Relaxed structures from a DFT study of a free-standing (010) film of 6 cation layers cut from antipolar orthorhombic (Pbca) ZrO2; indexed on a 10.1 × 5.3 × 5.1 Å cell, with 2 HF taken up on each face per 51 Å² cell

They can include metastable forms, forms that only their symmetry keeps from distorting, and reference structures, such as a clean host or a free molecule. Many lattices were held, and may come from another functional. Learned potentials proposed many of the starting structures, and made any amorphous part.

A film (4 F, 4 H, 48 O and 24 Zr atoms), relaxed in r2SCAN+rVV10:
80
Lattice="5.0853 0 0 0 10.0684 0 0 0 30.8" pbc="T T F"
H 0.859 3.99 7.013
H 1.723 9.025 7.011
F 4.994 0.317 7.394
O 0.172 4.57 7.379
F 2.673 5.353 7.393
O 2.41 9.605 7.38
O 2.267 2.596 7.719
O 0.313 7.629 7.718
Zr 3.688 3.767 8.504
Zr 3.979 8.801 8.505
Zr 1.391 1.114 8.671
Zr 1.191 6.148 8.67
O 4.684 2.175 9.242
O 2.983 7.209 9.243
O 2.509 4.796 9.925
O 5.032 4.882 9.882
O 0.074 9.831 9.925
O 2.635 9.917 9.883
O 2.046 2.197 10.461
O 0.536 7.231 10.461
Zr 3.876 1.17 11.006
Zr 3.791 6.204 11.006
Zr 1.238 3.867 11.366
Zr 1.344 8.9 11.366
O 4.46 2.941 11.865
O 3.207 7.976 11.865
O 0.076 0.241 12.435
O 2.505 5.276 12.435
O 2.618 0.264 12.585
O 5.049 5.299 12.585
O 1.9 2.937 13.152
O 0.683 7.971 13.153
Zr 3.801 3.891 13.648
Zr 3.866 8.925 13.648
Zr 1.298 1.178 14.006
Zr 1.283 6.212 14.008
O 4.46 2.138 14.484
O 3.209 7.17 14.483
O 0.01 4.825 15.095
O 2.569 9.857 15.095
O 2.554 4.824 15.187
O 0.027 9.859 15.187
O 1.918 2.137 15.794
O 0.666 7.172 15.8
Zr 3.841 1.177 16.275
Zr 3.826 6.213 16.275
Zr 1.258 3.89 16.633
Zr 1.323 8.927 16.635
O 4.446 2.93 17.136
O 3.224 7.972 17.128
O 0.073 0.265 17.7
O 2.505 5.3 17.696
O 2.619 0.243 17.847
O 5.047 5.272 17.845
O 1.927 2.935 18.404
O 0.663 7.976 18.42
Zr 3.775 3.864 18.915
Zr 3.885 8.905 18.914
Zr 1.339 1.171 19.287
Zr 1.248 6.205 19.273
O 3.081 7.228 19.813
O 4.636 2.234 19.86
O 5.036 4.817 20.351
O 2.485 4.872 20.394
O 2.611 9.823 20.357
O 0.084 9.923 20.402
O 2.176 2.187 21.01
O 0.448 7.204 21.05
Zr 3.927 1.111 21.627
Zr 3.715 6.152 21.595
Zr 1.091 3.744 21.749
Zr 1.423 8.806 21.783
O 4.897 2.505 22.597
O 2.873 7.654 22.569
O 2.622 4.64 22.846
F 2.419 0.334 22.887
F 0.044 5.319 22.905
O 4.922 9.561 22.907
H 4.214 8.935 23.156
H 2.805 4.598 23.789

A film (4 F, 4 H, 48 O and 24 Zr atoms), relaxed in r2SCAN+rVV10:
80
Lattice="5.0853 0 0 0 10.0684 0 0 0 30.3" pbc="T T F"
H 0.849 3.986 7.042
H 1.711 9.039 7.017
F 4.98 0.325 7.407
O 0.159 4.574 7.393
F 2.661 5.363 7.407
O 2.396 9.614 7.395
O 2.248 2.607 7.732
O 0.296 7.635 7.729
Zr 3.674 3.776 8.518
Zr 3.965 8.809 8.52
Zr 1.376 1.122 8.684
Zr 1.175 6.156 8.682
O 4.668 2.183 9.255
O 2.965 7.218 9.257
O 2.492 4.804 9.939
O 5.016 4.891 9.896
O 0.059 9.84 9.939
O 2.62 9.926 9.896
O 2.03 2.205 10.475
O 0.518 7.241 10.473
Zr 3.861 1.178 11.019
Zr 3.774 6.212 11.019
Zr 1.221 3.874 11.379
Zr 1.328 8.908 11.379
O 4.443 2.95 11.877
O 3.191 7.984 11.878
O 0.06 0.249 12.449
O 2.489 5.284 12.449
O 2.602 0.273 12.599
O 5.033 5.307 12.599
O 1.882 2.945 13.166
O 0.666 7.979 13.165
Zr 3.784 3.9 13.662
Zr 3.85 8.933 13.662
Zr 1.281 1.186 14.02
Zr 1.267 6.22 14.02
O 4.441 2.145 14.496
O 3.192 7.179 14.496
O 5.08 4.832 15.108
O 2.554 9.867 15.108
O 2.537 4.832 15.2
O 0.011 9.867 15.2
O 1.899 2.145 15.812
O 0.65 7.179 15.812
Zr 3.824 1.186 16.288
Zr 3.81 6.22 16.288
Zr 1.241 3.9 16.647
Zr 1.307 8.934 16.647
O 4.425 2.945 17.142
O 3.209 7.979 17.142
O 0.058 0.273 17.71
O 2.49 5.307 17.71
O 2.602 0.249 17.86
O 5.032 5.283 17.86
O 1.9 2.95 18.431
O 0.648 7.984 18.43
Zr 3.763 3.874 18.929
Zr 3.87 8.908 18.929
Zr 1.317 1.178 19.289
Zr 1.231 6.212 19.289
O 4.572 2.205 19.833
O 3.061 7.239 19.834
O 5.034 4.804 20.37
O 2.473 4.891 20.412
O 2.6 9.839 20.369
O 0.076 9.925 20.412
O 2.125 2.183 21.052
O 0.423 7.217 21.052
Zr 3.917 1.122 21.625
Zr 3.717 6.156 21.625
Zr 1.129 3.776 21.79
Zr 1.42 8.809 21.79
O 4.794 2.604 22.577
O 2.84 7.638 22.577
F 2.435 0.326 22.901
O 2.697 4.579 22.915
F 0.113 5.361 22.902
O 4.937 9.612 22.915
H 3.384 3.999 23.283
H 4.25 9.032 23.281

A film (4 F, 4 H, 48 O and 24 Zr atoms), relaxed in r2SCAN+rVV10:
80
Lattice="5.0853 0 0 0 10.0684 0 0 0 30.3" pbc="T T F"
H 0.818 4.012 7.006
H 1.684 9.028 7.032
F 4.958 0.329 7.404
O 0.135 4.584 7.39
F 2.636 5.362 7.402
O 2.374 9.613 7.389
O 2.236 2.603 7.728
O 0.283 7.643 7.73
Zr 3.653 3.777 8.515
Zr 3.943 8.812 8.514
Zr 1.355 1.124 8.68
Zr 1.156 6.158 8.682
O 4.651 2.186 9.254
O 2.951 7.218 9.252
O 2.473 4.806 9.936
O 4.997 4.893 9.892
O 0.038 9.84 9.936
O 2.6 9.927 9.892
O 2.012 2.207 10.471
O 0.503 7.24 10.473
Zr 3.842 1.18 11.016
Zr 3.757 6.214 11.016
Zr 1.203 3.876 11.376
Zr 1.309 8.911 11.377
O 4.425 2.952 11.875
O 3.174 7.987 11.874
O 0.041 0.252 12.446
O 2.471 5.286 12.445
O 2.583 0.275 12.595
O 5.015 5.309 12.596
O 1.864 2.947 13.163
O 0.649 7.981 13.163
Zr 3.766 3.901 13.659
Zr 3.832 8.936 13.659
Zr 1.264 1.188 14.016
Zr 1.249 6.222 14.017
O 4.424 2.147 14.493
O 3.174 7.181 14.493
O 5.062 4.835 15.105
O 2.536 9.869 15.105
O 2.519 4.835 15.197
O 5.078 9.869 15.197
O 1.881 2.147 15.808
O 0.632 7.181 15.809
Zr 3.806 1.188 16.285
Zr 3.791 6.222 16.285
Zr 1.223 3.901 16.643
Zr 1.289 8.936 16.643
O 4.407 2.947 17.139
O 3.191 7.981 17.138
O 0.04 0.275 17.706
O 2.471 5.309 17.706
O 2.584 0.252 17.856
O 5.013 5.285 17.857
O 1.882 2.951 18.426
O 0.631 7.987 18.428
Zr 3.745 3.876 18.926
Zr 3.852 8.911 18.925
Zr 1.298 1.18 19.285
Zr 1.213 6.214 19.285
O 4.556 2.208 19.831
O 3.046 7.24 19.828
O 5.015 4.807 20.366
O 2.454 4.893 20.409
O 2.58 9.84 20.366
O 0.056 9.927 20.409
O 2.109 2.187 21.046
O 0.408 7.218 21.051
Zr 3.897 1.124 21.622
Zr 3.698 6.159 21.62
Zr 1.109 3.777 21.785
Zr 1.399 8.813 21.788
O 4.78 2.601 22.574
O 2.829 7.646 22.571
F 2.41 0.332 22.896
O 2.676 4.585 22.911
F 0.091 5.36 22.899
O 4.912 9.609 22.912
H 3.36 4.014 23.294
H 4.22 9.016 23.252

A film (4 F, 4 H, 48 O and 24 Zr atoms), relaxed in r2SCAN+rVV10:
80
Lattice="5.0853 0 0 0 10.0684 0 0 0 30.4" pbc="T T F"
H 4.222 0.93 6.99
H 1.629 8.88 7.128
O 4.875 0.35 7.403
O 2.32 9.49 7.445
F 2.509 5.183 7.507
F 5.053 4.577 7.563
O 2.504 2.35 7.682
O 0.266 7.588 7.758
Zr 3.953 8.782 8.551
Zr 1.37 1.08 8.664
Zr 3.561 3.679 8.697
Zr 1.131 6.13 8.753
O 2.917 7.199 9.295
O 4.815 2.222 9.379
O 2.613 9.94 9.937
O 2.449 4.855 10.03
O 4.992 4.87 9.983
O 0.064 9.816 9.971
O 2.225 2.339 10.366
O 0.484 7.241 10.512
Zr 3.891 1.162 11.037
Zr 3.763 6.211 11.075
Zr 1.217 3.863 11.434
Zr 1.332 8.899 11.415
O 3.184 7.98 11.925
O 4.488 2.914 11.962
O 0.078 0.236 12.485
O 2.493 5.267 12.516
O 2.613 0.273 12.629
O 5.037 5.295 12.653
O 1.912 2.91 13.181
O 0.665 7.964 13.201
Zr 3.795 3.885 13.71
Zr 3.856 8.929 13.701
Zr 1.294 1.171 14.064
Zr 1.27 6.213 14.07
O 4.464 2.134 14.551
O 3.193 7.179 14.551
O 2.564 9.857 15.147
O 0.003 4.817 15.16
O 0.021 9.851 15.24
O 2.544 4.823 15.253
O 1.916 2.145 15.85
O 0.645 7.168 15.849
Zr 3.838 1.178 16.331
Zr 3.814 6.205 16.336
Zr 1.252 3.894 16.699
Zr 1.313 8.919 16.691
O 4.443 2.93 17.2
O 3.195 7.944 17.22
O 0.071 0.261 17.748
O 2.496 5.307 17.772
O 2.615 0.233 17.884
O 5.03 5.271 17.916
O 0.619 7.948 18.439
O 1.924 2.945 18.476
Zr 3.775 3.865 18.985
Zr 3.89 8.897 18.967
Zr 1.343 1.177 19.326
Zr 1.215 6.196 19.364
O 4.622 2.207 19.889
O 2.881 7.373 20.035
O 5.042 4.782 20.43
O 0.113 9.905 20.418
O 2.656 9.89 20.37
O 2.493 4.905 20.464
O 0.291 7.255 21.021
O 2.189 2.165 21.108
Zr 3.975 1.095 21.648
Zr 3.735 6.114 21.737
Zr 1.545 8.713 21.703
Zr 1.152 3.748 21.85
O 4.839 2.554 22.642
O 2.6 7.384 22.718
F 0.053 9.611 22.838
F 2.598 0.147 22.893
O 2.785 4.456 22.956
O 0.229 5.383 22.998
H 3.475 3.846 23.273
H 0.883 5.964 23.41

A film (4 F, 4 H, 48 O and 24 Zr atoms), relaxed in r2SCAN+rVV10:
80
Lattice="5.0853 0 0 0 10.0684 0 0 0 30.8" pbc="T T F"
H 2.072 4.824 7.016
H 1.642 8.927 7.506
F 4.927 0.303 7.819
O 2.515 5.249 7.759
O 2.339 9.539 7.803
F 0.008 4.598 7.855
O 2.327 2.479 8.113
O 0.264 7.611 8.139
Zr 3.926 8.788 8.924
Zr 3.585 3.741 8.98
Zr 1.348 1.095 9.075
Zr 1.147 6.145 9.115
O 4.698 2.173 9.69
O 2.944 7.184 9.661
O 5.004 4.862 10.311
O 2.592 9.913 10.308
O 2.471 4.814 10.377
O 0.031 9.807 10.351
O 2.079 2.237 10.839
O 0.502 7.224 10.91
Zr 3.855 1.162 11.417
Zr 3.768 6.198 11.447
Zr 1.207 3.855 11.801
Zr 1.309 8.898 11.797
O 4.445 2.926 12.305
O 3.172 7.966 12.294
O 0.049 0.237 12.862
O 2.479 5.263 12.876
O 2.588 0.259 13.01
O 5.022 5.289 13.018
O 1.878 2.919 13.575
O 0.649 7.963 13.585
Zr 3.774 3.879 14.081
Zr 3.835 8.92 14.075
Zr 1.272 1.166 14.438
Zr 1.255 6.206 14.44
O 4.434 2.127 14.915
O 3.174 7.169 14.922
O 5.07 4.811 15.528
O 2.544 9.849 15.523
O 2.527 4.816 15.625
O 5.084 9.848 15.615
O 1.891 2.135 16.228
O 0.628 7.16 16.222
Zr 3.816 1.172 16.704
Zr 3.798 6.198 16.708
Zr 1.234 3.888 17.071
Zr 1.293 8.912 17.062
O 4.423 2.925 17.569
O 3.178 7.937 17.591
O 0.052 0.255 18.122
O 2.479 5.3 18.144
O 2.596 0.226 18.256
O 5.013 5.263 18.288
O 1.906 2.94 18.85
O 0.603 7.941 18.812
Zr 3.873 8.89 19.339
Zr 3.758 3.858 19.358
Zr 1.326 1.17 19.699
Zr 1.2 6.189 19.736
O 4.604 2.199 20.26
O 2.868 7.365 20.406
O 2.64 9.883 20.742
O 5.027 4.774 20.803
O 2.478 4.898 20.838
O 0.097 9.898 20.792
O 0.277 7.248 21.395
O 2.172 2.158 21.48
Zr 3.959 1.089 22.021
Zr 3.721 6.108 22.11
Zr 1.529 8.707 22.076
Zr 1.137 3.742 22.224
O 4.824 2.547 23.015
O 2.587 7.379 23.09
F 0.04 9.607 23.213
F 2.583 0.141 23.265
O 2.77 4.45 23.331
O 0.214 5.376 23.373
H 3.461 3.841 23.648
H 0.868 5.957 23.784

A film (4 F, 4 H, 48 O and 24 Zr atoms), relaxed in r2SCAN+rVV10:
80
Lattice="5.0853 0 0 0 10.0684 0 0 0 30.8" pbc="T T F"
H 3.422 5.968 7.017
H 0.928 3.852 7.151
O 2.767 5.388 7.429
F 0.049 0.152 7.534
O 0.237 4.46 7.469
F 2.59 9.614 7.587
O 0.054 7.388 7.709
O 2.293 2.556 7.784
Zr 3.69 3.751 8.577
Zr 1.188 6.118 8.691
Zr 4.082 8.718 8.722
Zr 1.427 1.099 8.779
O 4.726 2.168 9.319
O 2.83 7.259 9.406
O 2.496 4.785 9.997
O 5.032 4.907 9.963
O 2.651 9.909 10.008
O 0.108 9.892 10.057
O 0.336 7.375 10.393
O 2.074 2.21 10.539
Zr 3.881 1.18 11.102
Zr 3.755 6.199 11.063
Zr 1.229 3.868 11.443
Zr 1.343 8.9 11.459
O 4.462 2.95 11.95
O 3.158 7.951 11.988
O 0.068 0.236 12.542
O 2.486 5.273 12.512
O 2.609 0.265 12.677
O 5.036 5.311 12.655
O 1.895 2.935 13.231
O 0.65 7.947 13.208
Zr 3.792 3.898 13.728
Zr 3.851 8.922 13.736
Zr 1.289 1.181 14.096
Zr 1.271 6.208 14.091
O 4.449 2.144 14.57
O 3.187 7.17 14.577
O 0.001 4.826 15.174
O 2.558 9.858 15.184
O 2.544 4.821 15.271
O 0.017 9.859 15.276
O 1.907 2.137 15.884
O 0.648 7.179 15.877
Zr 3.831 1.176 16.361
Zr 3.815 6.216 16.359
Zr 1.249 3.889 16.718
Zr 1.311 8.93 16.723
O 4.437 2.93 17.222
O 3.209 7.974 17.213
O 0.063 0.268 17.788
O 2.498 5.299 17.781
O 2.608 0.247 17.936
O 5.041 5.273 17.924
O 1.918 2.938 18.495
O 0.647 7.974 18.505
Zr 3.769 3.864 18.997
Zr 3.871 8.909 19
Zr 1.329 1.173 19.382
Zr 1.246 6.207 19.35
O 3.064 7.233 19.887
O 4.63 2.238 19.95
O 5.038 4.819 20.422
O 2.593 9.817 20.446
O 2.484 4.873 20.49
O 0.069 9.921 20.49
O 2.169 2.182 21.111
O 0.422 7.193 21.136
Zr 3.909 1.106 21.72
Zr 3.712 6.156 21.683
Zr 1.068 3.758 21.826
Zr 1.403 8.798 21.871
O 4.885 2.497 22.679
O 2.824 7.62 22.656
F 2.407 0.311 22.978
F 2.577 4.611 22.95
O 5.081 5.267 23.043
O 4.905 9.555 22.995
H 4.21 8.948 23.303
H 4.634 4.84 23.783
